* trigonal ordered In0.5Al0.5P0.5As0.5 (P3m1): PBE0 calculated direct gap Eg,dir 2.259 eV
* trigonal ordered W0.5Mo0.5S0.75Se1.25 (P3m1): HSE06@PBE calculated direct gap Eg,dir 1.655 eV
* AgO4I (I-42m), +2% biaxial strain in the (001) plane: GW (G0W0 from PBE) calculated direct gap Eg,dir 2.349 eV
* trigonal In3GaAl2N6 (P3m1), -3% [0001] uniaxial strain: PBEsol+D3(BJ) calculated direct gap Eg,dir 0.380 eV
* WTe2, two-dimensional crystal, +0.8% in-plane uniaxial strain perpendicular to the shortest lattice vector: r2SCAN+rVV10 calculated direct gap Eg,dir 1.127 eV
* GeO2 (I-4m2), +2% biaxial strain in the (100) plane: DFT-PBE calculated direct gap Eg,dir 3.393 eV [expt.: unstrained GeO2 (rutile, P42/mnm): optical gap 5.35 eV (direct-allowed transition)]
* B1 ScN: DFT-r2SCAN calculated direct gap Eg,dir 1.351 eV [expt.: smallest direct gap 2.1 eV (rock-salt)]
* zinc-blende CdS (F-43m): GW (G0W0 from PBEsol) calculated direct gap Eg,dir 1.877 eV [expt.: band gap 2.42 eV (sphalerite, 298 K)]